Simulation summary

With r²SCAN ΔSCF on r²SCAN+rVV10 geometries, we obtain for a surface Rh atom (bonded to 9 Rh, and to Ta of the adsorbate; 0.1 Å above the adsorbate-free surface's top heavy atom) beside intact adsorbed Ta(NMe2)5 on bare Rh(111) (coverage 1.01 per nm²) (remark: its lab check passed, but had no case like this; at best metastable, as a reacted form is lower) a Rh 3d5/2 core-electron binding energy (CEBE) from EF on a scale anchored to one measured line of 306.84 eV, a Rh 3d5/2 CLS relative to the substrate component of -0.38 eV, a Rh 3d5/2 initial-state shift vs. the substrate line of -0.58 eV and a screening component of the substrate-referenced rhodium 3d5/2 binding-energy shift of 0.20 eV.